Simulation summary

When a Zn atom (neighbours O at 1.97, 1.98, 2.07 and 2.10 Å; nearest metal Ga at 2.83 Å; 4.38 Å from the defect) at an O vacancy (charge +1; the missing O was bonded to 1 In, 1 Ga and 2 Zn; nearest metals Ga at 1.6 Å, Zn at 2.1 Å, In at 2.3 Å, Zn at 2.7 Å and Ga at 3.4 Å) in amorphous InGaZnO4 (cooled at 270 K/ps) is calculated with HSE06 on r2SCAN geometries (remark: a learned potential made the glass; the structure isn't a minimum in HSE06; this form is never the stable one in HSE06), the net s spin on the atom (in its PAW sphere) is 0.002 electrons, the net p spin on the atom (in its PAW sphere) is 0.000 electrons and the net d spin on the atom (in its PAW sphere) is 0.001 electrons.